First-principles data

cubic Rh1 Sb1 Se1 (space group P213) was studied in r2SCAN meta-GGA (remark: signs depend on the cell's orientation), where its Pockels coefficient (r41) equals 0.38 pm/V.
Within r2SCAN meta-GGA, monoclinic O4 Sc1 Y1 (space group Cm) (remark: signs depend on the cell's orientation) is found to have a Pockels coefficient (r23) of -0.79 pm/V, a Pockels coefficient (r13) of -0.64 pm/V, a Pockels coefficient (r51) of -0.50 pm/V and a Pockels coefficient (r31) of -0.44 pm/V.
Within r2SCAN and r2SCAN+rVV10, triclinic LiC5H3O2N4·2H2O (space group P1) (remark: signs depend on the cell's orientation) is found to have a Pockels coefficient (r11) of -1.43 pm/V, a Pockels coefficient (r43) of -1.12 pm/V, a Pockels coefficient (r22) of 1.11 pm/V, a Pockels coefficient (r62) of -0.65 pm/V, a Pockels coefficient (r41) of 0.65 pm/V and a Pockels coefficient (r32) of -0.62 pm/V.
Within r2SCAN meta-GGA, Wadsley–Roth Nb12WO33 (remark: signs depend on the cell's orientation) is found to have a Pockels coefficient (r22) of -11.1 pm/V, a Pockels coefficient (r61) of -2.73 pm/V, a Pockels coefficient (r32) of -1.95 pm/V, a Pockels coefficient (r12) of -1.59 pm/V, a Pockels coefficient (r43) of -0.66 pm/V and a Pockels coefficient (r41) of 0.58 pm/V.
monoclinic K1 N1 O2 (space group Cm) was studied in r2SCAN meta-GGA (remark: signs depend on the cell's orientation), where its Pockels coefficient (r42) equals 1.67 pm/V, its Pockels coefficient (r21) equals -1.64 pm/V, its Pockels coefficient (r62) equals 1.22 pm/V, its Pockels coefficient (r11) equals -0.73 pm/V, its Pockels coefficient (r13) equals 0.71 pm/V and its Pockels coefficient (r23) equals -0.70 pm/V.
SrZnF4 (space group Cmc21) was studied in r2SCAN meta-GGA (remark: signs depend on the cell's orientation), where its Pockels coefficient (r42) equals 2.71 pm/V, its Pockels coefficient (r23) equals 1.32 pm/V, its Pockels coefficient (r33) equals -0.93 pm/V, its Pockels coefficient (r13) equals -0.58 pm/V and its Pockels coefficient (r51) equals 0.09 pm/V.
Within r2SCAN meta-GGA, orthorhombic Mg1 O2 Zn1 (space group Pmc21) (remark: signs depend on the cell's orientation) is found to have a Pockels coefficient (r33) of -3.33 pm/V, a Pockels coefficient (r23) of 1.37 pm/V, a Pockels coefficient (r13) of 1.16 pm/V, a Pockels coefficient (r42) of 1.09 pm/V and a Pockels coefficient (r51) of 1.03 pm/V.
Within r2SCAN and r2SCAN+rVV10, orthorhombic S4 Sn1 Sr3 (space group Pmm2) (remark: signs depend on the cell's orientation) is found to have a Pockels coefficient (r51) of 73.6 pm/V, a Pockels coefficient (r13) of 19.4 pm/V, a Pockels coefficient (r33) of 14.7 pm/V, a Pockels coefficient (r42) of 0.88 pm/V and a Pockels coefficient (r23) of 0.38 pm/V.